HSE06 predicts that Cd7HgS4Se4 (space group P1) has a calculated widest gap near the Fermi level of 1.548 eV and a calculated gap between filled and empty levels of 1.548 eV.